[RPBE] (001) BaNiGe surface [#62]: adsorption energy of CO by RPBE = -0.46 eV